Calculated properties

Calculations on substitutional Mn on the Ta site (Mn_Ta) in ferroelectric LiTaO3 [R3c] (chemical potentials referenced to the elemental phases) with r2SCAN with HSE06 band edges (remark: not checked against measurements) yield a formation energy with the Fermi level at midgap of 5.19 eV and a favoured charge state with the Fermi energy at the middle of the band gap of -1 e. Calculations on a Cl atom (in Cl2Si; bonded to Si; one of 2 alike) of the adsorbed product of the step SiCl3* → SiCl2* + Cl* (earlier: Si2Cl6 dissociates at its bond to SiCl3; SiCl3 = trichlorosilyl) on bare Ge(100), with buckled dimers (p(2×2)) (coverage 0.78 per nm²) with r2SCAN ΔSCF on r2SCAN+rVV10 geometries (remark: its lab check passed, but had no case like this; the product may have lower forms) yield a binding energy Eb of the chlorine 2p3/2 level with respect to the vacuum level of the surface without adsorbates (calibrated to one measured line) of 203.94 eV.